First-principles data

Task: estimate the DFT-HSE06 result for triclinic ScInSiGeO₇ (P1, triclinic).
Answer: calculated band gap 5.19 eV

When bulk TiSi (Pnma) is measured, the band gap is 0 eV (metallic, no gap).
Q: What does AM05 give for a (100)-oriented surface of orthorhombic TiSi (Cmmm, orthorhombic) (10.9 Å thick film)?
A: The calculated band gap is 0.00 eV.

Task: estimate the PBE0@PBE result for a (100)-oriented surface of tetragonal LaSi₂TaO₈ (I4̄m2, tetragonal) (3.4 Å thick film).
Answer: calculated band gap 4.54 eV

Q: What does LAK give for monoclinic InScAlN₃ (Cm, monoclinic)?
A: The hole mass (harmonic mean over directions) is 0.769 m_e.

Q: What does DFT (LDA) give for the (11-20) surface of CrMoCN (P3m1) (4.2 Å film) (remark: doubtful)?
A: The work function is 4.75 eV.

Task: estimate the DFT-PBE result for monoclinic CdHgGa₂Al₂Te₈ (C2, monoclinic).
Answer: hole mass (harmonic mean over directions) 0.239 m_e

Q: What does DFT-PBEsol give for orthorhombic W₃Ta₃B₂P₂ (Amm2, orthorhombic)?
A: The volume is 13.2 Å³ per atom.

Q: What does DFT-r2SCAN give for B-site Cl (site 2 of 3) in hP12-WB₂ (P6₃/mmc, hexagonal) (1/32 substitution) (remark: doubtful: it includes the strain energy of another functional's geometry)?
A: The substitution energy is 8.93 eV.

Q: What does DFT-PBE give for Hf3CN2 (P-3m1) (under +0.8% of biaxial strain in the (0001) plane ({111} on the underlying cubic axes))?
A: The lattice constant a is 3.274 Å and the lattice constant c is 7.883 Å.

When MgTiO3 (geikielite, R-3) is measured, the band gap is 3.7 eV.
Task: estimate the DFT-r2SCAN result for MgTiO3 (C2/m).
Answer: calculated smallest direct gap 3.330 eV

Task: estimate the DFT (LDA) result for a neutral Sb antisite on the Ga site (next to 3 As and 1 Sb) in trigonal In₂GaAs₂Sb (P3m1, trigonal) (relative to the pure elements, supercell of 36 atoms) (remark: doubtful: it includes the strain energy of another functional's geometry).
Answer: defect formation energy 1.26 eV

When bulk AuAl (monoclinic B31, P21/m) is measured, the band gap is 0 eV (metallic, no gap).
Q: What does DFT-PBE give for a (100)-oriented surface of monoclinic AuAl (P2₁/m, monoclinic) (12.8 Å thick film)?
A: The calculated band gap is 0.00 eV.

Q: What does DFT-PBE give for Pb substituting for In in CuPt-ordered InAlP2 (R3m) (1 in 7)?
A: The lattice constant a is 4.057 Å, the lattice constant c is 20.11 Å, the mean distance from the doped site to its 4 nearest neighbours is 2.696 Å and the change in volume per atom is 1.514 %.

Q: What does HSE06@PBE give for monoclinic Cd₃HgCl₅Br₃ (Cm, monoclinic)?
A: The calculated band gap is 3.52 eV.

Q: What does DFT-PBE give for Al-site Pd in B2 ScAl (1/16 substitution)?
A: The density of states within about 0.4 eV of the Fermi level is 0.582 states/eV per atom.

Q: What does DFT-r2SCAN give for a (110)-oriented surface of tetragonal PdF₄ (I4₁md, tetragonal) (9.3 Å thick film)?
A: The ionization potential is 8.99 eV.

Task: estimate the DFT-PBE result for a (110)-oriented surface of cubic LaB₆ (Pm3̄m, cubic) (14.7 Å thick film).
Answer: surface energy 2.78 J/m²

Q: What does DFT-r2SCAN give for monoclinic Sc₃InGa₂N₆ (Cm, monoclinic)?
A: The volume is 10.9 Å³ per atom.

Task: estimate the DFT-PBE result for a 2D slab of MoPBr (remark: doubtful).
Answer: electron affinity 3.24 eV

Task: estimate the DFT-PBE result for MgZnSnO4 (Pmc21).
Answer: energy of formation -1.84 eV per atom

In experiments on Ni (phase not stated), the mean surface energy is 1.81 J/m² (at melting point).
Task: estimate the SevenNet-0 (machine-learned potential) result for a (0001)-oriented surface of hcp Ni (P6₃/mmc, hexagonal) (12.3 Å thick film).
Answer: surface energy 1.66 J/m²

Q: What does PW91 give for a neutral H vacancy defect in cubic SrH₂ (Fm3̄m, cubic) (24-atom simulation cell) (remark: doubtful: the moment doesn't fit the electron count, so bands are partly filled on this k-mesh)?
A: The net spin moment of the cell is 0.778 μB and the largest spin moment on one atom is 0.016 μB.

Task: estimate the r²SCAN+D3(BJ) result for In3GaSb4 (Amm2).
Answer: elastic Debye temperature 212.8 K

Task: estimate the HSE06@PBE result for a 2D slab of monoclinic AlB₅N₆ (Cm, monoclinic) (thickness of 2 layers).
Answer: calculated band gap 4.12 eV

Q: What does DFT-PBE give for a (112̄0)-oriented surface of trigonal ordered Hg₀.₅Zn₀.₅Se (P3m1, trigonal) (4.1 Å thick film)?
A: The calculated band gap is 2.19 eV.

Q: What does PBE0@PBE give for a (101̄0) surface slab of ZnSe (roughly 10 angstroms thick)?
A: The calculated smallest direct gap is 3.348 eV.

Q: What does PBE+D3(BJ) give for a neutral Se vacancy defect (site 2 of 2) in trigonal Bi₃Te₂Se (P3m1, trigonal) (36-atom simulation cell)?
A: The mean outward shift of the defect site's first shell of neighbours is -0.196 Å and the largest shift of a host atom is 0.197 Å.

Q: What does DFT-PBEsol give for a (112̄0)-oriented surface of trigonal Ge₅Si₂C (P3m1, trigonal) (9.4 Å thick film)?
A: The ionization potential is 4.74 eV.

Q: What does DFT-PBEsol give for the (010) surface of MnFe2Co2 (Imm2) (5.2 Å film) (remark: doubtful)?
A: The mean distance to the nearest neighbour is 2.417 Å, the distance between the film's outermost nuclei is 3.892 Å and the shortest distance between two atoms is 2.384 Å.

Task: estimate the rev-vdW-DF2 result for a 2D slab of monoclinic Bi₃SbTe₆ (Cm, monoclinic) (thickness 1 layer).
Answer: energy of formation -0.13 eV per atom

Q: What does r²SCAN+rVV10 give for a 2D slab of tetragonal GeO (P4/nmm, tetragonal) (thickness of 5 layers)?
A: The hole mass (harmonic mean over directions) is 1.258 m_e.

Q: What does GLLB-SC give for a 2D slab of orthorhombic ordered Sn₀.₅Ge₀.₅S (Pmc2₁, orthorhombic) (thickness 1 layer)?
A: The calculated smallest direct gap is 2.901 eV.